Calculated properties

SrPdCuGe2 in I-4m2 was studied in r²SCAN, where its lattice constant a equals 4.337 Å, its lattice constant c equals 10.22 Å, its density equals 6.962 g/cm³, its mean distance to the nearest neighbour equals 2.669 Å and its shortest distance between two atoms equals 2.503 Å.
Within r²SCAN, CaAlSi in I41md is found to have a lattice constant a of 4.241 Å and a lattice constant c of 14.67 Å.
Within r²SCAN, a Pt_Ni center (site 1 of 2) in Ni3Al2 in Fdd2 (on 1 of 18 sublattice sites) is found to have a lattice constant a of 8.445 Å, a lattice constant b of 11.99 Å, a lattice constant c of 4.635 Å, a mean distance from the doped site to its 12 nearest neighbours of 2.620 Å and a change in volume per atom of 1.676 %.
When AgGaS2 (I-42d) is measured, a = 5.755 Å. tetragonal AgGaS2 was studied in r²SCAN, where its lattice constant a equals 5.757 Å.
Within HSE06, an Au_Si center (site 1 of 3) in orthorhombic BaSi2 (on 1 of 32 sublattice sites) is found to have a lattice constant a of 8.946 Å, a lattice constant b of 6.757 Å, a lattice constant c of 11.59 Å and a change in volume per atom of 0.194 %.
Within r²SCAN, Ca3InN3 in Cmcm is found to have a lattice constant a of 9.132 Å, a lattice constant b of 10.41 Å and a lattice constant c of 5.031 Å.
Within r²SCAN, a Cr_Mo center in Ta3W3Mo in R3m (on 1 of 4 sublattice sites) is found to have a lattice constant a of 4.524 Å, a lattice constant c of 19.49 Å, a mean distance from the doped site to its 14 nearest neighbours of 2.944 Å and a change in volume per atom of -0.776 %.
Within r2SCAN+D3(BJ), Cl substituting for S (site 2 of 3) in V2Pt2S3Se5 in Cm (1 in 6) is found to have a lattice constant a of 23.73 Å, a lattice constant b of 3.534 Å, a lattice constant c of 5.948 Å, a mean distance from the doped site to its 3 nearest neighbours of 2.502 Å and a change in volume per atom of 0.899 %.